Simulation summary

Calculations on tetragonal ordered Sc0.8In0.2N (I4/m, #87) with DFT (PBEsol) yield a V/N of 11.4 Å3/atom.

With PET-OMat-S (machine-learned potential), we obtain for rhombohedral ordered CdS0.5Se0.5 (R-3m, #166) a V/N of 22.3 Å3/atom.

With PET-OMat-S (machine-learned potential), we obtain for rhombohedral intermetallic TaAlW5Mo (R3m, #160) a V/N of 16.2 Å3/atom.

With PBE+D3(BJ), we obtain for monoclinic ordered MoS1.75Se0.25 (Cm, #8) (+1.6% biaxial strain in the (100) plane) a V/N of 18.0 Å3/atom.